NiSi4 in R-3m
functional: r2SCAN
maximum phonon frequency ω_max at the Gamma point (no NAC): 512 cm-1
lowest optical phonon frequency: 56 cm-1
rms vibrational wavenumber: 321 cm-1

KLuZrSe4 in P2/m
functional: r2SCAN
maximum phonon frequency ω_max at the Gamma point (no NAC): 227 cm-1

CsInBr3 in P21/c
functional: r2SCAN+rVV10
maximum phonon frequency ω_max at the Gamma point (no NAC): 234 cm-1
position of the strongest Raman peak between 120 and 400 cm⁻¹: 141 cm-1
absolute Raman efficiency of the dominant line in the 120–400 cm⁻¹ window: 427.5 10⁻⁹ per cm and steradian
total Raman scattering efficiency in the 120–400 cm⁻¹ range (excluding LO modes): 532.6 10⁻⁹ per cm and steradian
area of the most intense Raman band in the 120–400 cm⁻¹ range as a percentage of the full-spectrum area: 36 %

Zr4H15 in I-43d
functional: r2SCAN
maximum phonon frequency ω_max at the Gamma point (no NAC): 1515 cm-1
lowest optical phonon frequency: 120 cm-1
ν(H) for oscillation in unison with its own images: 1095 cm-1

Li2Th(CN2)3 in P6322
functional: r2SCAN
maximum phonon frequency ω_max at the Gamma point (no NAC): 2236 cm-1
position of the strongest Raman peak between 120 and 400 cm⁻¹: 265 cm-1
absolute Raman efficiency of the dominant line in the 120–400 cm⁻¹ window: 316.8 10⁻⁹ per cm and steradian
total Raman scattering efficiency in the 120–400 cm⁻¹ range (excluding LO modes): 681.5 10⁻⁹ per cm and steradian
area of the most intense Raman band in the 120–400 cm⁻¹ range as a percentage of the full-spectrum area: 31 %

Li4Rh in I4/mmm
functional: r2SCAN
maximum phonon frequency ω_max at the Gamma point (no NAC): 564 cm-1
lowest optical phonon frequency: -223 cm-1

YPd2Al3 in P6/mmm
functional: r2SCAN
maximum phonon frequency ω_max at the Gamma point (no NAC): 459 cm-1
lowest optical phonon frequency: 131 cm-1
ν(Y) for oscillation in unison with its own images: 136 cm-1

LiTiCoSi in F-43m
functional: r2SCAN+rVV10
maximum phonon frequency ω_max at the Gamma point (no NAC): 533 cm-1
position of the strongest IR band: 267 cm-1
ratio of strongest-line to total infrared intensity (I_max/I_tot): 97 %
IR intensity of the strongest mode: 2903 km/mol per formula unit
total IR intensity per unit volume: 64.81 km/mol per Å³